First-principles data

BaCu2Se2 (barium copper selenide) (P-3m1, #164), (11-20) face, 8.3 Å thick film by HSE06 => average nearest-neighbor distance 2.575 angstrom, z_max − z_min of the slab's atomic positions 6.602 angstrom, shortest interatomic distance d_min 2.379 angstrom
YNb2O6 (yttrium niobium oxide) (C2/m, #12), (010) face, 7.6 Å thick film by r2SCAN => average nearest-neighbor distance 1.944 angstrom, z_max − z_min of the slab's atomic positions 6.132 angstrom, shortest interatomic distance d_min 1.801 angstrom
Zr3Ir2AuAl3 intermetallic (P-62m, #189), (10-10) face, 12.6 Å thick film by r2SCAN => average nearest-neighbor distance 2.651 angstrom, z_max − z_min of the slab's atomic positions 11.06 angstrom, shortest interatomic distance d_min 2.570 angstrom
Nb2Rh5Pt5 (C2/m), (100) surface, 5.2 Å film by r2SCAN => average nearest-neighbor distance 2.641 angstrom, z_max − z_min of the slab's atomic positions 4.792 angstrom, shortest interatomic distance d_min 2.593 angstrom
Ca2MgWN4 (calcium magnesium tungsten nitride) (Pmn2_1, #31), (110) face, 9.5 Å thick film by HSE06 => average nearest-neighbor distance 1.990 angstrom, z_max − z_min of the slab's atomic positions 8.070 angstrom, shortest interatomic distance d_min 1.846 angstrom
WPd12 intermetallic (Im-3, #204), (001) face, 11.0 Å thick film by r2SCAN => average nearest-neighbor distance 2.620 angstrom, z_max − z_min of the slab's atomic positions 9.924 angstrom, shortest interatomic distance d_min 2.551 angstrom
K3LaF6 (C2/m), (010) surface, 13.3 Å film by HSE06 => average nearest-neighbor distance 2.399 angstrom, z_max − z_min of the slab's atomic positions 12.45 angstrom, shortest interatomic distance d_min 2.231 angstrom
CdZn4S2Se3(11-20) slab (R3m, #160), 7.9 Å thick film by HSE06 => average nearest-neighbor distance 2.364 angstrom, z_max − z_min of the slab's atomic positions 6.596 angstrom, shortest interatomic distance d_min 2.269 angstrom
RbSr2BiO5 (Immm), (100) surface, 6.3 Å film by HSE06 => average nearest-neighbor distance 2.259 angstrom, z_max − z_min of the slab's atomic positions 4.182 angstrom, shortest interatomic distance d_min 2.060 angstrom
MnCo3Ga4 intermetallic (P4/mmm, #123), (110) face, 7.9 Å thick film by PBEsol => average nearest-neighbor distance 2.432 angstrom, z_max − z_min of the slab's atomic positions 6.381 angstrom, shortest interatomic distance d_min 2.376 angstrom
ordered Cd0.8Hg0.2Se(100) slab (I-4m2, #119), 4.3 Å thick film by HSE06 => average nearest-neighbor distance 2.577 angstrom, z_max − z_min of the slab's atomic positions 2.704 angstrom, shortest interatomic distance d_min 2.574 angstrom
Y3PtPd2In3 intermetallic (P-62m, #189), (10-10) face, 6.6 Å thick film by r2SCAN => average nearest-neighbor distance 2.802 angstrom, z_max − z_min of the slab's atomic positions 4.900 angstrom, shortest interatomic distance d_min 2.710 angstrom
Mg2Si (Fm-3m), (111) surface, 7.3 Å film by r2SCAN => average nearest-neighbor distance 2.700 angstrom, z_max − z_min of the slab's atomic positions 5.095 angstrom, shortest interatomic distance d_min 2.667 angstrom
CaY4Pt5 intermetallic (P4/mmm, #123), (101) face, 13.5 Å thick film by r2SCAN => average nearest-neighbor distance 2.867 angstrom, z_max − z_min of the slab's atomic positions 12.59 angstrom, shortest interatomic distance d_min 2.755 angstrom
ordered Mg0.2Zn0.8Zr(101) slab (P4/mmm, #123), 6.5 Å thick film by r2SCAN => average nearest-neighbor distance 2.831 angstrom, z_max − z_min of the slab's atomic positions 6.601 angstrom, shortest interatomic distance d_min 2.734 angstrom
BaTlSb (barium thallium antimonide) (P6_3mc, #186), (10-10) face, 16.7 Å thick film by PBEsol => average nearest-neighbor distance 3.148 angstrom, z_max − z_min of the slab's atomic positions 15.55 angstrom, shortest interatomic distance d_min 3.012 angstrom
CaPdAuGa2 (P4/nmm), (100) surface, 8.4 Å film by r2SCAN => average nearest-neighbor distance 2.638 angstrom, z_max − z_min of the slab's atomic positions 6.630 angstrom, shortest interatomic distance d_min 2.450 angstrom
BaPdGe (barium palladium germanide) (P2_13, #198), (001) face, 10.1 Å thick film by r2SCAN => average nearest-neighbor distance 2.659 angstrom, z_max − z_min of the slab's atomic positions 8.587 angstrom, shortest interatomic distance d_min 2.384 angstrom
CdZnSeTe(010) slab (Cc, #9), 17.2 Å thick film by HSE06 => average nearest-neighbor distance 2.554 angstrom, z_max − z_min of the slab's atomic positions 15.89 angstrom, shortest interatomic distance d_min 2.418 angstrom
Pt3Pd2Zn4 intermetallic (P-3m1, #164), (11-20) face, 4.3 Å thick film by r2SCAN => average nearest-neighbor distance 2.557 angstrom, z_max − z_min of the slab's atomic positions 2.384 angstrom, shortest interatomic distance d_min 2.536 angstrom
Mg3Ga intermetallic (R-3m, #166), (0001) face, 9.9 Å thick film by r2SCAN => average nearest-neighbor distance 2.979 angstrom, z_max − z_min of the slab's atomic positions 7.520 angstrom, shortest interatomic distance d_min 2.949 angstrom
VPtS2Se2 (C2/m, #12), two-dimensional structure, layer count 2 by r²SCAN+D3(BJ) => average nearest-neighbor distance 2.395 angstrom, geometric thickness (center to center of the outermost atoms) 8.441 angstrom, avg. interlayer spacing 5.477 angstrom
CaCu4Zn4 intermetallic, thin film exposing the (101) face, slab thickness of about 11 Å, indexed in the ordered cell, Cu atoms nearest the surface replaced with Au by PBEsol => average nearest-neighbor distance 2.469 angstrom, geometric thickness (center to center of the outermost atoms) 10.29 angstrom, distance from a substituted site to the nearest host atom in the film 2.503 angstrom
HfSnO4 (P2/c), (010) surface, 11.5 Å film by HSE06 => average nearest-neighbor distance 2.005 angstrom, z_max − z_min of the slab's atomic positions 10.19 angstrom, shortest interatomic distance d_min 1.961 angstrom